## α-cristobalite SiO2(101) with 4.9 single silanols per nm², reaction O-Ni(C5H5)* + H2 → O-NiH* + CpH (co-reactant's ligand exchange; following O-H* + NiCp2 → O-Ni(C5H5)* + CpH; the grafted Ni is bonded to one O of the surface), 1.63 nm² cell
r2SCAN+rVV10 results
remark: this method missed its lab check on barriers; a spin crossing wasn't calculated
activation barrier relative to the adsorbed state: 0.76 eV
E$_{TS}$ − E(separated reactants): 0.68 eV
reverse barrier from the adsorbed products: 0.73 eV
effective energy barrier including the desorption step (largest climb from any state to any later state): 1.72 eV